Simulation summary

With r2SCAN+rVV10, we obtain for CaLa2Se4 (I-42d) a formation energy of -2.3 eV per atom.
Calculations on the (10-14) surface plane of rhombohedral La₂GeS (R-3m, #166) with r2SCAN+rVV10 yield a surface energy of 0.8 J/m².
With r2SCAN+rVV10, we obtain for monoclinic ordered BiTe₀.₅S₂.₅ (P2₁/m, #11) a formation energy of -0.2 eV per atom.
Calculations on orthorhombic ZnInAsSe (I2₁2₁2₁, #24) with r²SCAN yield a density of 5.40 g/cm³, an energy above competing phases of 54 meV/atom and a cohesive energy of 2.88 eV/atom.
With r2SCAN+U+rVV10, we obtain for tetragonal NiGeTeO₆ (P4₂nm, #102) a density of 6.43 g/cm³ and an energy above competing phases of -8 meV/atom.
With r²SCAN, we obtain for TaRu5 (P-62m) a shear modulus of 155 GPa and a Young's modulus of 397 GPa.
Calculations on monoclinic BaSi(PO₄)₂ (C2/m, #12) with HSE yield a computed band gap of 7.4 eV.
Calculations on orthorhombic CaLaAlO₄ (P2₁2₁2₁, #19) with r²SCAN yield a volume of 15 Å³ per atom.
With r2SCAN+rVV10, we obtain for cubic ordered Mg₀.₇₅Zn₀.₂₅Se (P-43m, #215) a volume of 25 Å³ per atom.
With r²SCAN, we obtain for hexagonal Ti₃Nb₂Ge₃ (P6₃/mcm, #193) a shear modulus of 67 GPa and a Young's modulus of 175 GPa.
With r2SCAN+rVV10, we obtain for Ca2GdRuO6 (C2/m) a computed band gap of 1.1 eV.
With r²SCAN, we obtain for Y2Cu3Al5 (Ibam) a formation energy of -0.5 eV per atom.
With r²SCAN, we obtain for monoclinic Sc₂O₂(SeO₃) (P2₁/c, #14) a shear modulus of 53 GPa and a Young's modulus of 133 GPa.
Calculations on triclinic SbTeS₂ (P1, #1) with vdW-DF-cx yield a formation energy of -0.1 eV per atom.
With r2SCAN+rVV10, we obtain for PrCrThN3 (Imm2) a volume of 15 Å³ per atom.
Calculations on oxygen in an interstitial position (Oᵢ) in monoclinic Y₅ZrN₆ (C2/m, #12) with r²SCAN yield a binding energy of one added O atom of 1.94 eV, a volume that one added O atom takes up of 14.2 Å³ and a change of the cell's net moment with one O atom added of 0.00 μB.
Calculations on Cu2BeGeSe4 (I-42m) with r²SCAN yield a bulk modulus of 72 GPa.
With r2SCANh, we obtain for tetragonal Li₂HgSiSe₄ (I-42m, #121) a computed least direct gap of 2.33 eV, a computed band gap with spin-orbit coupling of 2.19 eV, a density of 4.85 g/cm³ and an energy above competing phases of -14 meV/atom.
With RPBE, we obtain for the (001) surface of PdGeSb (Pbca) an adsorption energy of H by RPBE of 0.19 eV.
With r²SCAN, we obtain for the (131) surface plane of alpha-gallium a work function of 4.5 eV. Measurements on Ga (Cmce) find a work function of 4.12 eV (photoelectric).
With r²SCAN, we obtain for monoclinic Bi₂OsO₆ (C2/c, #15) a net magnetic moment of 0.0 μB per atom.
Calculations on tetragonal Cu₂InBS₄ (I-4, #82) with a calculation of effective masses (r2SCAN on HSE06's structure, without spin-orbit coupling) yield a mean hole mass of 1.50 mₑ, a hole mass in the lightest direction of 1.35 mₑ, a hole mass in the heaviest direction of 1.95 mₑ, a density-of-states mass of the holes of 4.88 mₑ, a holes' distance to the next band at their edge of 0.82 eV and a holes' least distance to the next band, among the states near their edge of 0.01 eV.
With HSE06+D3, we obtain for tetragonal CuInGeS₄ (I-4, #82) a computed band gap of 2.6 eV.
With r2SCAN+rVV10, we obtain for trigonal Mg₃Nb₆O₁₁ (P-3m1, #164) a density of 5.70 g/cm³, an energy above competing phases of -10 meV/atom and a cohesive energy of 6.60 eV/atom.